First-principles data

At the DD-PBE0 on HSE06 geometries level, a carbon dopant on an oxygen site paired with a germanium dopant on an aluminum site in α-Al2O3 (space group R-3c, rhombohedral) (charge 0, spin 1/2, about C1 symmetry, nucleus: Al with 5 O at 1.88 to 2.03 Å and 1 C at 1.91 Å, 1.91 Å from the atom with the most spin) shows a quadrupole coupling eQVzz/h of ²⁷Al of -13.5 MHz and a net spin on the atom (in its Voronoi cell) of 0.009 electrons. At the RPBE//rev-vdW-DF2 level, cleavage of fluorine from surface-bound SiHF2, with SiHF and F both staying adsorbed, on Mo5Si3(110) terminated by silicon (remark: not checked against measurements) shows a reaction energy (each species adsorbed separately) of 0.64 eV.